Calculated properties

volume diffusion of W in fcc Rh by r²SCAN (remark: this method missed its lab check) => Em of the substitutional W–Rh vacancy pair 2.44 eV